| formula | symmetry | theory | magnetic moment [μB/atom] |
|---|---|---|---|
| SrPt$_2$Cd$_4$ | P4$_2$/mnm, #136 | r²SCAN+rVV10 | 0.00 |